Task: estimate the harmonic transition-state theory on optB88-vdW//rev-vdW-DF2 result for the reaction RhCp(CO)2* → RhCp(CO)* + CO* on Rh(211) precovered with 7.9 O per nm² (1.78 nm² cell) (remark: the same calculation in rev-vdW-DF2 missed its lab check on clean surfaces' barriers; the layer rearranges into a higher form than its reference, and a lower one may exist; an adsorbate's ring lies on the surface, and has nearly left its metal; the barrier may be too high, as the path starts above the reactants' lowest state; may be too fast, as any rise to the separated fragments isn't counted).
Answer: log10(k$_f$/s⁻¹) at 200 °C 6.8, log10(k$_f$/s⁻¹) at 300 °C 7.9 and log10(k$_f$/s⁻¹) at 400 °C 8.7

Q: What does harmonic transition-state theory on optB88-vdW//rev-vdW-DF2 give for the reaction RuCp2* → Ru(Cp)* + (Cp)* on Ru(10-15) precovered with 1.8 (Cp) per nm² (surface cell area 1.69 nm²) (remark: the same calculation in rev-vdW-DF2 missed its lab check on clean surfaces' barriers; an adsorbate's ring lies on the surface, and has nearly left its metal; may be too fast, as any rise to the separated fragments isn't counted)?
A: The log10(k$_f$/s⁻¹) at 200 °C is 11.8, the log10(k$_f$/s⁻¹) at 300 °C is 12.0 and the log10(k$_f$/s⁻¹) at 400 °C is 12.3.

Q: What does harmonic transition-state theory on r2SCAN+rVV10//rev-vdW-DF2 give for the reaction Mo(CH2CHCH2)Cp(CO)2* → MoCp(CO)2* + CH2CHCH2* on Mo(321) (remark: the same calculation in rev-vdW-DF2 missed its lab check on barriers; an adsorbate's ring lies on the surface, and has nearly left its metal; DFT didn't follow the whole path)?
A: The log10(k$_f$/s⁻¹) at 200 °C is 6.7, the log10(k$_f$/s⁻¹) at 300 °C is 7.8 and the log10(k$_f$/s⁻¹) at 400 °C is 8.6.

Q: What does harmonic transition-state theory on r2SCAN+rVV10//rev-vdW-DF2 give for the reaction hfac* → CHC(CF3)O* + CF3CO* on Ir(100) (hfac: hexafluoroacetylacetonate) (remark: the same calculation in rev-vdW-DF2 missed its lab check on barriers)?
A: The log10(k$_f$/s⁻¹) at 200 °C is 7.1, the log10(k$_f$/s⁻¹) at 300 °C is 8.1, the log10(k$_f$/s⁻¹) at 400 °C is 8.9 and the log10 k$_b$ (s⁻¹ per site, unit coverages) at 300 °C is 0.7.